{"compound": "cubic TiSrO3", "system": "point defect La_Sr, substitution level 1/8", "method": "vdW-DF-cx", "computed widest DOS gap near the Fermi level E_F [eV]": 2.064, "computed gap between the highest occupied and lowest unoccupied levels [eV]": 0.000, "expt.": "undoped TiSrO3 (perovskite, Pm-3m): band gap 3.1 eV (indirect)"}
{"compound": "cadmium zinc sulfide CdZn5S6", "space_group": "P3m1", "system": "neutral point defect V_Zn (site 3 of 5), simulation box of 36 atoms", "method": "PBE+D3", "max. atomic spin moment m_s [Bohr magnetons]": 0.000}
{"compound": "tungsten molybdenum rhenium sulfide WMo2ReS8", "system": "2D sheet", "method": "DFT-PBE", "remark": "doubtful", "near-Fermi-level density of states (DOS, window half-width ≈ 0.4 eV) [states/eV per atom]": 0.357}
{"compound": "scandium indium gallium oxide Sc2InGaO6", "space_group": "R3", "method": "DFT-PBEsol", "lattice constant a [Å]": 5.289, "lattice constant c [Å]": 14.15}
{"compound": "Ga3SeS2", "space_group": "C2/m", "system": "sheet, 3 layers", "method": "r2SCAN+rVV10", "ionization potential [eV]": 5.85}
{"compound": "ordered In0.25Ga0.75S", "space_group": "P3m1", "method": "PBE+D3(BJ)", "lattice constant a [Å]": 3.654, "lattice constant c [Å]": 15.55}
{"compound": "barium zirconium oxide BaZrO3", "space_group": "I4/mcm", "system": "(100) surface, 11.9-Å-thick slab", "method": "DFT-PBE", "surface energy per unit area [J/m²]": 1.05}
{"compound": "corundum-type In2O3", "space_group": "R-3c", "system": "(10-11) surface, 6.9 Å film", "method": "HSE06@PBE", "ionization potential [eV]": 9.08, "expt.": "In2O3 (Ia-3): ionisation energy 8.15 eV"}
{"compound": "sodium copper palladium fluoride Na4CuPdF8", "space_group": "P-1", "method": "DFT-r2SCAN", "volume [Å³ per atom]": 12.5}
{"compound": "InGa3Se3S", "space_group": "P3m1", "system": "neutral Se-on-S antisite, 32-atom cell, from the pure elements", "method": "PBE+D3(BJ)", "ΔE_f [eV]": 0.23}
{"compound": "platinum germanide Pt3Ge2", "space_group": "Cmcm", "method": "PW91", "near-Fermi-level density of states (DOS, window half-width ≈ 0.4 eV) [states/eV per atom]": 0.377}
{"compound": "rock-salt CaS(001) surface", "system": "5.6-Å-thick slab", "method": "DFT-PBEsol", "ionization potential [eV]": 4.93}
{"compound": "scandium gallium oxide Sc5Ga3O12", "space_group": "R3", "method": "MACE-MPA-0 (machine-learned potential)", "ΔH_f [eV atom⁻¹]": -3.01}
{"compound": "Cu-Sn compound Cu3Sn", "space_group": "P6_3/mmc", "system": "(0001) surface, 4.3-Å-thick slab", "method": "PBE+D3", "near-Fermi-level density of states (DOS, window half-width ≈ 0.2 eV) [states/eV per atom]": 0.483}
{"compound": "Sn7S2Se5", "space_group": "C2/m", "method": "SevenNet-l3i5 (machine-learned potential)", "volume [Å³ per atom]": 26.9}
{"compound": "indium telluride InTe", "space_group": "I4/mcm", "system": "(101) surface, 8.1-Å-thick slab", "method": "HSEsol", "ionization potential [eV]": 4.57}
{"compound": "GeSn2N4(010) surface", "space_group": "P2_1/m", "system": "6.6-Å-thick slab", "method": "vdW-DF-cx", "ionization potential [eV]": 5.72}
{"compound": "Ag4GeCS6", "space_group": "Cm", "method": "DFT (LDA)", "remark": "doubtful", "hole effective mass m_h* harmonically averaged over directions [m0]": 0.655}
{"compound": "α-Ga2O3", "space_group": "R-3c", "system": "(0001) surface, 9.0 Å film", "method": "DFT-PBEsol", "surface energy per unit area [J/m²]": 1.11}
{"compound": "TiO2(B)", "system": "(100) surface, 17.6-Å-thick slab", "method": "MACE-MPA-0 (machine-learned potential)", "surface energy per unit area [J/m²]": 0.70, "expt.": "TiO2 (rutile, P42/mnm): mean surface energy 2.2 J/m² (anhydrous surface)"}
{"compound": "Nb2CO(11-20) surface", "space_group": "P-6m2", "system": "7.5-Å-thick slab", "method": "DFT (LDA)", "remark": "doubtful: it includes the strain energy of another functional's geometry", "surface energy per unit area [J/m²]": 3.04}
{"compound": "Na2Mg2SbAs", "space_group": "Pmma", "system": "(110) surface, 9.0 Å film", "method": "DFT-PBE", "remark": "doubtful: it includes the strain energy of another functional's geometry", "surface energy per unit area [J/m²]": 0.50}
{"compound": "Sn2GeSi", "space_group": "P-4m2", "system": "under +0.5% of biaxial strain in the (001) plane", "method": "DFT-PBEsol", "lattice constant a [Å]": 4.306, "lattice constant c [Å]": 6.012}
{"compound": "ZnCd2S3", "space_group": "Cmc21", "method": "DFT-PBE", "average bond length from Zn to its 4 closest atoms [Å]": 2.365}
{"compound": "sodium copper oxide NaCu7O4", "space_group": "C2/m", "system": "point defect Cl_O (4-fold site), substitution level 1/8", "method": "HSEsol", "computed widest DOS gap near the Fermi level E_F [eV]": 0.769, "computed gap between the highest occupied and lowest unoccupied levels [eV]": 0.000}
{"compound": "potassium hydride KH", "space_group": "Fm-3m", "system": "(110) surface, 15.9-Å-thick slab", "method": "DFT-PBEsol", "surface energy per unit area [J/m²]": 0.33}
{"compound": "niobium tungsten selenide NbWSe4", "space_group": "Cm", "method": "r2SCAN+SOC", "remark": "doubtful: it includes the strain energy of another functional's geometry", "ΔH_f [eV atom⁻¹]": -0.76}
{"compound": "Cu-Ag-In-Sn compound Cu2Ag2In3Sn", "space_group": "Pmm2", "method": "DFT (LDA)", "computed energy band gap [eV]": 0.00}
{"compound": "NbSiC2", "space_group": "R3m", "method": "BLYP", "near-Fermi-level density of states (DOS, window half-width ≈ 0.4 eV) [states/eV per atom]": 0.414}
{"compound": "W3Re", "space_group": "R-3m", "system": "(0001) surface, 3.6 Å film", "method": "DFT-r2SCAN", "WF [eV]": 4.45}
{"compound": "chalcopyrite-type SnZnSb2(110) surface", "system": "4.4-Å-thick slab", "method": "DFT-r2SCAN", "ionization potential [eV]": 4.98}
{"compound": "Sb4S3Te3", "system": "neutral Te vacancy (site 2 of 3) in a sheet, 20-atom cell", "method": "DFT-PBE", "remark": "doubtful", "electron affinity [eV]": 4.34}